cubic TaTi₃C₄ [#221] by WC -> energy of formation -0.9 eV/atom
YOBr [R-3m] by LDA -> energy of formation -3.5 eV/atom
rhombohedral Pb₂ZrTaO₆ [#160] by rSCAN -> energy of formation -2.5 eV/atom
cubic RuIr₃ [#221] by PET-OMAD-S (machine-learned potential) -> energy of formation 0.0 eV/atom
tetragonal Ti₂Co₃Al [#123] by GGA-PBEsol -> energy of formation -0.5 eV/atom
Ca4RuN4 [P-1] by r²SCAN+rVV10 -> energy of formation -0.8 eV/atom
hexagonal MgNiP [#194] by HSE (remark: doubtful: it includes the strain energy of another functional's geometry) -> energy of formation -0.6 eV/atom
cubic PtGaSi [#216] by PET-MAD-S 1.6 (machine-learned potential) -> energy of formation -0.5 eV/atom
monoclinic Ta₅Au [#12] by HSE -> energy of formation -0.1 eV/atom
tetragonal NaCuGaBO₄ [#82] by MS1 -> energy of formation -1.7 eV/atom
rhombohedral Bi₂Sn₃P₆ [#160] by vdW-DF2 -> energy of formation 0.1 eV/atom
orthorhombic TiIr₂ [#65] by vdW-DF-C09 (remark: doubtful: it includes the strain energy of another functional's geometry) -> energy of formation -0.8 eV/atom